First-principles data

compound, space group, case, theory, mean density of states in a window of roughly ±0.2 eV centred on EF [states/eV per atom]
vanadium rhenium selenide VReSe₄, "Cm, no. 8", at 4 GPa, rVV10, 0.395
gray arsenic, "R-3m, no. 166", at 0.5 GPa, LDA+SOC, 0.095
rubidium sodium gold bromide RbNaAuBr₄, "Pmmm, no. 47", -, r²SCAN, 0.304
HfPtSe₂Te₂, "C2/m, no. 12", -, MS0, 0.214